Calculations on Mg5NiAg4 in P4/mmm with r²SCAN yield a mean atoms-in-molecules (AIM) charge on Mg of 1.55 e, a mean atoms-in-molecules (AIM) charge on Ni of -1.76 e and a mean atoms-in-molecules (AIM) charge on Ag of -1.50 e.
With r²SCAN, we obtain for PdCuAl2 in #123 a mean atoms-in-molecules (AIM) charge on Pd of -2.21 e, a mean atoms-in-molecules (AIM) charge on Cu of -1.13 e and a mean atoms-in-molecules (AIM) charge on Al of 1.67 e.
Calculations on ZnCrN2 in #122 with r²SCAN yield a G of 75.1 GPa, a Young's modulus E of 198 GPa, a Poisson's ratio of 0.32, a density ρ of 5.39 g cm⁻³, a bulk modulus under hydrostatic loading of 184 GPa and an A_U of 0.62.
Calculations on Pb3(AsO4)Br3 in #160 with r²SCAN yield a bandgap (r2SCAN, SOC not included) of 3.99 eV.